With r2SCAN+rVV10, we obtain for C13H15AlN2 (space group P-1, No. 2) an elastic stiffness C44 of 9.4 GPa, an elastic stiffness C55 of 6.2 GPa, an elastic stiffness C66 of 4.8 GPa, an elastic stiffness C14 of 1.2 GPa, an elastic stiffness C15 of -1.5 GPa and an elastic stiffness C16 of -1.0 GPa.